Calculated properties

Crystal & Symmetry & System & Theory & Result & experiment \\
\hline
Sc$_{13}$Ag$_{2}$ & P$\bar{1}$ & - & r2SCAN & N(E$_{F}$) 1.10 per eV per atom & - \\
LiNbBr$_{6}$ & R$\bar{3}$ & - & r2SCAN+rVV10 & V/N 27.3 Å³ per atom & - \\
LiPb$_{2}$InBr$_{6}$ & R3 & - & r2SCAN+rVV10 shifted to the HSE06 gap & photon energy at which the direct absorption coefficient reaches 1 μm⁻¹ 3.15 eV; calculated absorption threshold measured from the band-gap energy 0.24 eV; photon energy at which the direct absorption coefficient reaches 10 μm⁻¹ 3.81 eV; direct contribution to the absorption coefficient at 589 nm 0.00 per μm; η$_{max}$ of an ideal 0.5 μm thick solar cell (direct transitions only) 2.8 % & - \\
LiBi$_{2}$IrO$_{6}$ & P2$_{1}$/c & iridium-193 Mössbauer spectra & r2SCAN & isomer shift (IS) at the Ir site relative to Ir metal -0.13 mm/s & - \\
C$_{16}$H$_{30}$N$_{2}$O$_{4}$ & C2 & - & r2SCAN+rVV10 & elastic modulus c$_{46}$ -3.0 GPa & - \\
Na$_{4}$ZnPd$_{3}$O$_{8}$ & C2/m & - & r2SCAN & electron effective mass m* 0.71 m₀ & - \\
half-Heusler LuNiSb & - & - & HSE06 & calculated VBM–CBM gap 0.34 eV & - \\
ScRu$_{5}$Ga$_{4}$ & P4/mmm & - & r2SCAN & ρλ along the worst axis 12.0 ×10⁻¹⁶ Ω m²; current spin polarisation P -1 % & - \\
Rb$_{3}$AcU$_{2}$Te$_{6}$ & C2/m & - & r2SCAN+rVV10 & average Bader volume per Rb atom 30.2 Å^3; average Bader volume per Ac atom 27.6 Å^3; average Bader volume per U atom 25.1 Å^3; average Bader volume per Te atom 52.8 Å^3 & - \\
barium metaphosphate (BaP$_{2}$O$_{6}$) & P2$_{1}$/c & - & r2SCAN & electron effective mass m* 0.51 m₀ & - \\
Pb$_{2}$PaVO$_{6}$ & P2$_{1}$/c & - & r2SCAN & Néel point 24 K; T$_{MF}$ 37 K; Weiss temperature -31 K; magnon bandwidth W 10 meV; maximum spin wave speed c$_{max}$ 6.9 km s⁻¹; smallest spin wave velocity 1.9 km s⁻¹ & - \\
BiTiSbO6 & P-31c & - & r2SCAN shifted to the HSE06 gap & photon energy at which the direct absorption coefficient reaches 1 μm⁻¹ 3.88 eV; calculated absorption threshold measured from the band-gap energy 0.91 eV; photon energy at which the direct absorption coefficient reaches 10 μm⁻¹ 4.10 eV; direct contribution to the absorption coefficient at 589 nm 0.00 per μm; η$_{max}$ of an ideal 0.5 μm thick solar cell (direct transitions only) 1.5 % & - \\
Nb3VIr4 & P2/m & - & r2SCAN & DOS at the Fermi level (SOC included) 0.72 per eV per atom; cohesive energy per atom with spin-orbit coupling (SOC) 6.71 eV atom⁻¹ & - \\
Y$_{4}$ZnSe$_{3}$ & I4/mmm & - & r2SCAN & d$_{NN}$(Y–Zn) 2.86 Å; d$_{NN}$(Y–Se) 2.89 Å & - \\
BaCr$_{2}$S$_{4}$ & Pmmn & - & r2SCAN & Ba 5p orbital occupancy per atom 6.0; Ba 5p-band center vs. VBM (occupied states) -12.72 eV; Cr 3d orbital occupancy per atom 4.7; Cr 3d-band center vs. VBM (occupied states) -1.88 eV; S 3p orbital occupancy per atom 4.9; S 3p-band center vs. VBM (occupied states) -2.52 eV & - \\
heteromorphite (Pb$_{7}$Sb$_{8}$S$_{19}$) & - & - & r2SCAN+rVV10 & E above hull 9 meV/atom; cohesive energy (E$_{coh}$) 3.48 eV atom⁻¹; ρ 5.79 g/cm³; spin-orbit-corrected formation energy per atom -0.413 eV atom⁻¹ & density 5.73 g/cm³ (heteromorphite) \\